Pb2Bi2S5 (Pnma): theory against experiment

Density. Experiment gives 7.12 g/cm³ (cosalite, calculated from unit cell, X-ray). Calculations give 7.08 g/cm³ with r2SCAN+rVV10.